Calculated properties

DD-PBE0 on HSE06 geometries predicts that O on N's site next to a vacancy of Ga in wurtzite GaN [P63mc] (charge 0, spin 1, about Cs symmetry, nucleus: Ga with 4 N at 1.92 to 1.95 Å, 1.92 Å from the atom with the most spin, mean of 2 alike, the higher in isotropic coupling's size of 2 such) (remark: the ground state is unsure; the isotropic part lacks core polarization) has an A_iso(⁶⁹Ga) of -48.7 MHz and a dipolar hyperfine coupling T(⁶⁹Ga) (A∥ = A_iso + 2T) of 0.37 MHz.